DFT results

| Crystal | Symmetry | Method | Result |
|---|---|---|---|
| Mg2TiNb8O16 | P2 | r2SCANh | density 5.99 g/cm³ |
| CsBeNbO4 | P63 | r2SCAN | density 4.01 g/cm³; energy above competing phases 61 meV/atom; cohesive energy 5.92 eV/atom |